Simulation summary

homogeneous gas-phase protolytic reaction between IrCl3 and CH3OH producing Ir(CH3O)Cl2 and HCl
functional: PBE0-D3(BJ)//ωB97X-D3(BJ)
remark: the same calculation in ωB97M-V missed its lab check on transition metals' reaction enthalpies; a ground state's spin is unsure; strong spin-orbit coupling is left out
reaction enthalpy at 298 K: 27.1 kJ/mol

gas-phase formation of SiClF3 and AlCl2F from SiF4 and AlCl3 via ligand exchange
functional: PW6B95-D3(BJ)//ωB97X-D3(BJ)
remark: not checked against measurements
reaction enthalpy at 298 K: 31.0 kJ/mol

gas-phase reaction Al(iPr-amd)(CH3)2 → Al(CH3CH(CH3)NC(CH3)NCHCH3)(CH3)2 + CH3, iPr-amd: N,N'-diisopropylacetamidinate
functional: rev-vdW-DF2//PBE0-D3(BJ)
remark: not checked against measurements
reaction enthalpy at 298 K: 301.0 kJ/mol

gas-phase formation of NiH(CH2CHCH2) and BH2CH2CHCH2 from Ni(CH2CHCH2)2 and BH3 via ligand exchange
functional: PBE0-D3(BJ)//ωB97X-D3(BJ)
remark: not checked against measurements
reaction enthalpy at 298 K: 115.4 kJ/mol

the gas-phase reaction MoF5 + SiH4 → MoHF4 + SiH3F
functional: ωB97M(2)//PBE0-D3(BJ)
remark: not checked against measurements
reaction enthalpy at 298 K: -24.6 kJ/mol

gas-phase reaction CrO2(OiPr)2 → CrO2(OH)(OiPr) + propene
functional: r2SCAN-D4//PBE0-D3(BJ)
remark: not checked against measurements
reaction enthalpy at 298 K: 86.8 kJ/mol

gas-phase reaction Mg(dmap)2 + H2O → Mg(OH)(dmap) + Hdmap, dmap: 1-dimethylamino-2-propoxo
functional: ωB97M-V//PBE0-D3(BJ)
remark: not checked against measurements
reaction enthalpy at 298 K: 69.3 kJ/mol
Gibbs energy of reaction at 298 K and 1 bar: 50 kJ/mol
Gibbs energy of reaction at 500 K and 1 bar: 36 kJ/mol
Gibbs energy of reaction at 700 K and 1 bar: 21 kJ/mol

homogeneous gas-phase protolytic reaction between SiCl4 and HI producing SiCl3I and HCl
functional: PW6B95-D3(BJ)//ωB97X-D3(BJ)
reaction enthalpy at 298 K: 17.9 kJ/mol